H3PO4-assisted Si-N hydrolysis step in aqueous etching of SiCN (modeled by the Si(NH2)3-NHCH3 cluster), explicit solvation by 3 further H2O, 1 mol/L etchant, second pathway other than the lowest identified, proceeding associatively; r²SCAN-D4/SMD//B3LYP-D4 (remark: this method missed its lab check; ωB97M-V's Si-N barriers are far below those from measured etch rates); Gibbs energy barrier at 25 °C (largest rise from the reactants or any minimum reached first): 48.7 kJ/mol
baddeleyite-type hafnium dioxide, substitutional Co impurity at the Hf site (Co_{Hf}), overall spin moment 5 μB when the defect charge is 0, 4 μB when it is -1; HSE06 (remark: the same atoms are lower as another defect; such values missed their lab check); effective phonon energy (charge 0, along the 0/-1 configuration coordinate): 27 meV; relaxation energy (charge -1, from the geometry of charge 0): 1.29 eV; Huang Rhys factor (charge -1, from the geometry of charge 0): 38; effective phonon energy (charge -1, along the 0/-1 configuration coordinate): 30 meV; emission width at 0 K (electron capture at charge 0): 0.53 eV
aqueous reaction H2O2 + H16Si10 (SMILES [SiH2]1[SiH]2[SiH2][SiH]3[SiH2][SiH]1[SiH2][SiH]([SiH2]2)[SiH2]3) → H2O + H16OSi10 (SMILES O[SiH]1[SiH]2[SiH2][SiH]3[SiH2][SiH]([SiH2]2)[SiH2][SiH]1[SiH2]3), purely implicit solvation in pure water, undissociated molecules at 1 M; ωB97M-V/SMD//B3LYP-D4 (remark: checked against only a few measurements); Gibbs energy of reaction at 25 °C: -401.6 kJ/mol; electronic energy of reaction: -419.6 kJ/mol
β-Si3N4 [P63/m], interstitial C, charge 0, Cs symmetry, atom: the defect's C, with 1 N and 3 Si as neighbours; r²SCAN; on-site force constant (stiffest axis, with all other atoms held): 32.4 eV/Å²; on-site force constant (middle axis, with all other atoms held): 27.4 eV/Å²; on-site force constant (softest axis, with all other atoms held): 27.4 eV/Å²
hexagonal MoSi2(10-11) surface reaction SiH4(ad) + F(ad) → SiH3(ad) + HF(ad) (Si termination); harmonic transition-state theory on r²SCAN+rVV10//rev-vdW-DF2 (remark: the same calculation in rev-vdW-DF2 missed its lab check on barriers); log10 of the forward rate constant in s⁻¹ (200 °C, per site at unit coverages): -5.7; log10 of the forward rate constant in s⁻¹ (300 °C, per site at unit coverages): -2.8; log10 of the forward rate constant in s⁻¹ (400 °C, per site at unit coverages): -0.7; log10 of the backward rate constant in s⁻¹ (300 °C, per site at unit coverages): 1.5
reaction MoH2(EtCp)2* → MoH2(EtCp)* + (EtCp)* on Mo(110); rev-vdW-DF2 (remark: it probably has a faster way to split); Mo-C distance in the transition state (breaking bond): 2.95 Å; magnitude of the transition state's imaginary frequency (rigid slab): 87 cm-1; net Bader charge on the adsorbate in the transition state: -1.59 e; zero-point correction to the forward barrier: 0.00 eV
amorphous indium gallium zinc oxide with an atomic ratio of In:Ga:Zn = 5:1:3, In atom (neighbours O at 2.01, 2.11, 2.15, 2.20 and 2.28 Å; nearest metal In at 3.30 Å; 4.87 Å from the defect) at an O vacancy (charge +1; the missing O was bonded to 2 In, 1 Ga and 1 Zn; nearest metals In at 2.1 Å, Zn at 2.3 Å, In at 2.6 Å, In at 3.2 Å and Ga at 3.2 Å); LAK on r²SCAN geometries (remark: not checked against measurements; a learned potential made the glass; it may ionize in a larger cell; the isotropic part lacks core polarization; this form is never the stable one in HSE06); isotropic ¹¹⁵In hyperfine coupling: 83.0 MHz; principal ¹¹⁵In hyperfine value (smallest in size): 81.0 MHz; principal ¹¹⁵In hyperfine value (middle in size): 81.0 MHz; principal ¹¹⁵In hyperfine value (largest in size): 88.0 MHz
N–O bond cleavage in adsorbed NO, leaving N* and O*, on Al3Ti(110) with Al termination; harmonic transition-state theory on r²SCAN+rVV10//rev-vdW-DF2 (remark: the same calculation in rev-vdW-DF2 missed its lab check on barriers); log10 of the forward rate constant in s⁻¹ (200 °C): 12.0; log10 of the forward rate constant in s⁻¹ (300 °C): 12.3; log10 of the forward rate constant in s⁻¹ (400 °C): 12.4; log10 of the backward rate constant in s⁻¹ (300 °C, per site at unit coverages): -20.2
atomic H coadsorbed with 23.6 preadsorbed B atoms per nm² on Ir(111), in-plane cell area 1.61 nm²; rev-vdW-DF2 (remark: the search may have missed a lower arrangement of the layer); net Bader charge on the adsorbate: -0.64 e; work function change on adsorption: -0.12 eV; highest harmonic wavenumber of the adsorbate: 1842 cm-1
M-phase (P21/c) Hf0.5Zr0.5O2 (111) film with 6 layers of metal ions and vacuum on both sides, alternately stacked hafnium and zirconium planes, uncoated; one-shot HSE06 on r²SCAN+rVV10 orbitals and geometries (remark: this method missed its lab check; the k-mesh can miss a band edge); ionisation energy (from the bulk band edge, mean of both faces): 8.03 eV
monoclinic ZrO2 [P21/c], C on O's site, charge -2, at a 4-fold site of O, C1 symmetry, local vibrational mode: the only one; RPBE at r²SCAN's lattice (remark: its lab check passed, but had no case like this; may lie within the host's longitudinal optical band); harmonic wavenumber: 820 cm-1
amorphous In-Ga-O with In:Ga = 1:5, O atom (neighbours Ga at 1.89 Å (which has 5 O), Ga at 1.96 Å (4 O), Ga at 2.02 Å (4 O), In at 2.58 Å (5 O); H at 2.29 Å; 1.7 Å from the defect) at an O vacancy holding one H (charge 0; as H on metal; the missing O was bonded to 3 Ga; nearest metals Ga at 1.7 Å, Ga at 1.8 Å, Ga at 2.2 Å, Ga at 3.4 Å and Ga at 3.5 Å); LAK on r²SCAN geometries (remark: not checked against measurements; a learned potential made the glass; it may ionize in a larger cell; this form is never the stable one in HSE06); isotropic ¹⁷O hyperfine coupling: -134 MHz; principal ¹⁷O hyperfine value (smallest in size): -118 MHz; principal ¹⁷O hyperfine value (middle in size): -119 MHz; principal ¹⁷O hyperfine value (largest in size): -166 MHz
reaction Ti(CH3CH(CH3)O)4* → Ti(CH3CH(CH3)O)3(CH3C(CH3)O)* + H* on N/Ti-terminated TiN(100); harmonic transition-state theory on r²SCAN+rVV10//rev-vdW-DF2 (remark: the same calculation in rev-vdW-DF2 missed its lab check on barriers; the barrier may be too low, as DFT didn't follow the whole path); log10 of the forward rate constant in s⁻¹ (200 °C): -5.8; log10 of the forward rate constant in s⁻¹ (300 °C): -2.5; log10 of the forward rate constant in s⁻¹ (400 °C): -0.2; log10 of the backward rate constant in s⁻¹ (300 °C, per site at unit coverages): 7.2; log10 of the reaction probability per collision from the gas (300 °C): 0.0
SiBCN glass (H atomic fraction 8%, model stoichiometry Si₂₈B₂₄N₅₄C₈H₁₀), reaction Si-C + H2 → Si-H + H-C of one molecule with one Si-C bond, at one 1.96 Å bond picked as typical, with the attacked Si bonded to 3 N and 1 C, and the leaving C to 1 B and 3 Si at angles of 80°, 108° and 134° to the bond; r²SCAN+rVV10 (remark: this method missed its lab check on reaction energies; the glass is a bond-switching model; other bonds change too; this glass's gap and easiest reactions may be those of defects); free energy of reaction (each gas at 1 bar, 25 °C): 1.30 eV; free energy of reaction (each gas at 1 bar, 400 °C): 1.83 eV; free energy of reaction (each gas at 1 bar, 900 °C): 2.55 eV
amorphous indium gallium zinc oxide with an atomic ratio of In:Ga:Zn = 1:1:4, Zn atom (bonded to 5 O at 2.00 to 2.41 Å), pristine structure from quench run 3; r²SCAN (remark: such values missed their lab check; a learned potential made the glass); quadrupole coupling C_Q of ⁶⁷Zn: 17.7 MHz; field-gradient asymmetry η: 0.42
exchange reaction SiCl4(g) + SiH3N(CH3)2(g) → SiCl3N(CH3)2(g) + SiH3Cl(g); CCSD(T)//ωB97X-D3(BJ) (remark: not checked against measurements; part of the path wasn't followed, so the barrier may be higher); activation enthalpy at 298 K (from separated reactants, singlet path): 71.6 kJ/mol